{"formula": "orthorhombic CsHg2InSe4(100) surface", "sg": "I222", "case": "slab thickness = 13.7 Å", "xc": "WC", "ionisation energy [eV]": 5.24}
{"formula": "orthorhombic ordered In0.5Al0.5P0.5As0.5(100) surface", "sg": "Pmm2", "case": "slab thickness = 10.2 Å", "xc": "TASK", "ionisation energy [eV]": 5.52}
{"formula": "monoclinic ordered NaCl0.8Br0.2(010) surface", "sg": "C2/m", "case": "slab thickness = 6.0 Å", "xc": "HISS", "ionisation energy [eV]": 7.22}
{"formula": "orthorhombic SnO(010) surface", "sg": "P212121", "case": "slab thickness = 8.2 Å", "xc": "EV93", "ionisation energy [eV]": 4.78, "measured": "SnO (P4/nmm): ionisation energy 4.65 eV (film, p-type, measured in air, photoelectron spectroscopy in air)"}
{"formula": "rhombohedral KGdTe2(11-20) surface", "sg": "R-3m", "case": "slab thickness = 8.9 Å", "xc": "HSE06", "ionisation energy [eV]": 4.94}
{"formula": "monoclinic RbAgHgTe2(100) surface", "sg": "C2/m", "case": "slab thickness = 6.9 Å", "xc": "HSE06", "ionisation energy [eV]": 4.36}
{"formula": "CaO4Cl2", "case": "sheet", "xc": "r2SCAN+rVV10", "ionisation energy [eV]": 5.08}
{"formula": "rhombohedral ThOI2", "sg": "R3m", "case": "freestanding sheet, number of layers: 1", "xc": "LDA", "ionisation energy [eV]": 5.96}
{"formula": "orthorhombic BaAg2SiSe2Te2(110) surface", "sg": "Fmm2", "case": "slab thickness = 3.6 Å", "xc": "r2SCAN", "ionisation energy [eV]": 5.45}
{"formula": "monoclinic AgTeI(010) surface", "sg": "C2/m", "case": "slab thickness = 4.2 Å", "xc": "LDA", "ionisation energy [eV]": 5.33}
{"formula": "monoclinic CaH2PbO2Br2(010) surface", "sg": "Cm", "case": "slab thickness = 5.8 Å", "xc": "PBEsol", "ionisation energy [eV]": 6.31}
{"formula": "monoclinic K2CdCl4(100) surface", "sg": "C2/m", "case": "slab thickness = 5.7 Å", "xc": "r2SCAN", "ionisation energy [eV]": 6.24}